DFT results

LaTe (space group P63/mmc)
functional: r²SCAN+rVV10
reflectance trough wavelength: 550 nm
reflectance at the dip minimum: 19 %

Y3Cu4P4O2 (space group I4/mmm)
functional: r²SCAN
distance between nearest phosphorus atoms: 2.23 Å
nearest-neighbour Y–O distance: 2.23 Å
nearest-neighbour Cu–P distance: 2.33 Å
nearest-neighbour Y–P distance: 2.96 Å

AuZn8 (space group I4/mmm)
functional: r²SCAN
spectral width of the indefinite-permittivity range: 0.00 eV
mean ε2 over 800–2500 nm (interband only, no Drude term): 73

Cu2InGa2 (space group P63/mmc)
functional: r²SCAN
magnitude of CQ(In): 133 MHz
highest In NQR frequency: 22.2 MHz
zz component of the Ga electric-field-gradient tensor in its principal axis system: -2.95 ×10²¹ V/m²
EFG asymmetry parameter η at the Ga site: 0.00
magnitude of CQ(Ga): 12.2 MHz
highest Ga NQR frequency: 6.10 MHz